RbSbSr [P4/nmm, no. 129]
functional: rSCAN
formation energy: -0.93 eV per atom

TaSn3S5Te2Se [Pm]
functional: rVV10
formation energy: -0.47 eV per atom

Ag2BeO4Pb [I-4, no. 82]
functional: rSCAN
remark: doubtful: it includes the strain energy of another functional's geometry
formation energy: -1.07 eV per atom

CNZr3 [R-3, no. 148]
functional: r2SCAN
formation energy: -1.17 eV per atom

scheelite scandium orthovanadate
functional: r2SCAN
formation energy: -3.15 eV per atom

Ag2AlCu2InTi2 [P-4m2, no. 115]
functional: HSE06
formation energy: -0.08 eV per atom

Sn2F3Cl [Cmcm]
functional: r²SCAN+SOC
formation energy: -2.07 eV per atom

CdCu2Se5Zn2 [R3m, no. 160]
functional: r2SCAN
formation energy: -0.51 eV per atom

PdRuZn2 [Fm-3m, no. 225]
functional: SCAN+rVV10
formation energy: -0.19 eV per atom

PdNb2S4Se2 [C2/m]
functional: SCAN+rVV10
formation energy: -0.95 eV per atom

Rb2Au6SiGe [R3m]
functional: r2SCAN
formation energy: -0.27 eV per atom

MoZr3Nb2N6 [P-6m2]
functional: PBEsol
formation energy: -1.40 eV per atom

ordered Cd0.5Hg0.5O [I-42d, no. 122]
functional: r2SCAN
formation energy: -0.69 eV per atom

AlBa2In3O8 [P3, no. 143]
functional: r2SCAN
formation energy: -2.28 eV per atom

AlIrNb6 [Pm-3, no. 200]
functional: r²SCAN+SOC
formation energy: -0.39 eV per atom

LaPdCu2 [R3m]
functional: r²SCAN+rVV10
formation energy: -0.36 eV per atom

Hg4PbS5 [Imm2, no. 44]
functional: PBEsol
formation energy: -0.21 eV per atom

HSnTi3 [Pm-3m, no. 221]
functional: MACE-MPA-0 (machine-learned potential)
formation energy: -0.43 eV per atom

GeInSbSe4 [R3m, no. 160]
functional: r²SCAN+rVV10
formation energy: -0.38 eV per atom

CoFe3S4 [I-42m, no. 121]
functional: HSE06+D3(BJ)
formation energy: -0.03 eV per atom

BHf3P2Ru3 [P-62m, no. 189]
functional: r²SCAN+SOC
remark: doubtful: it includes the strain energy of another functional's geometry
formation energy: -1.05 eV per atom

C3HfSi2 [P3m1, no. 156]
functional: PBEsol
formation energy: -0.11 eV per atom

Pt3Se8 [R-3, no. 148]
functional: r²SCAN-L
formation energy: -0.19 eV per atom

GeHfS4 [I4_1/a, no. 88]
functional: r2SCAN
formation energy: -0.94 eV per atom

AgGaSc [P-6m2, no. 187]
functional: r2SCAN
formation energy: -0.48 eV per atom

AlAs3In3N [Cm, no. 8]
functional: HSE06
formation energy: -0.18 eV per atom

Y4ScAl5 [P4/mmm]
functional: PBEsol
formation energy: -0.44 eV per atom

Ca2LaNi [P4mm]
functional: r2SCAN
formation energy: -0.04 eV per atom

La6O2Pb3 [I4/mmm, no. 139]
functional: HSE06
formation energy: -1.57 eV per atom

BaGaPt [P4/nmm, no. 129]
functional: PBEsol
formation energy: -0.68 eV per atom

BaI6RbSrTl [R3, no. 146]
functional: PET-OMAD-S+D3(BJ) (machine-learned potential)
remark: doubtful: it relaxed to a cell whose proportions differ from the given one's by over 8%
formation energy: -1.72 eV per atom

AlIn2NSb2 [P3m1, no. 156]
functional: PBEsol
formation energy: 0.08 eV per atom